DFT results

α-aluminum(III) oxide [R$\bar{3}$c], $\mathrm{Zn_{Al}}$-$\mathrm{F_{O}}$ pair, charge -1, spin 1/2, about C1 symmetry, nucleus: Al with 6 O at 1.85 to 1.98 Å, 4.71 Å from the atom with the most spin
functional: PBEsol on HSE06 geometries
remark: this charge is never the stable one
quadrupole coupling eQVzz/h of ²⁷Al: 1.92 MHz
net spin on the atom (in its Voronoi cell): 0.010 electrons

2H-aluminium nitride, $\mathrm{Ta_{Al}}$, charge +1, spin 1/2, about Cs symmetry, nucleus: Al with 4 N at 1.86 to 1.90 Å, 3.2 Å from the atom with the most spin, mean of 2 alike
functional: r2SCAN on HSE06 geometries
remark: the sign means little, as η is near 1
quadrupole coupling eQVzz/h of ²⁷Al: -3.53 MHz